GGA-PBEsol predicts that InScO₃ in R32 has an atomic volume of 12.2 Å³/atom.
GGA-PBEsol predicts that Sr₂TeS in P4/mmm has an atomic volume of 31.6 Å³/atom.
PBE+D3(BJ) gives AlInSbBi in Pmm2 an atomic volume of 26.9 Å³/atom.
DFT-LDA gives HfZrCl₈ in P2 an atomic volume of 24.7 Å³/atom.